Computed values

non-crystalline H₄₀C₃₅Si₂₅ (1.999 g/cm3) | r2SCAN+rVV10 (remark: a learned potential made the glass) | Young's modulus 115.130 GPa | mean bond length 1.879 Å | formation energy -0.051 eV/atom | pressure -1.174 GPa
non-crystalline Si₄₈C₃₈H₁₄ (2.254 g/cm3) | r2SCAN+rVV10 (remark: a learned potential made the glass) | Young's modulus 151.585 GPa | mean bond length 1.956 Å | formation energy 0.197 eV/atom | pressure -6.152 GPa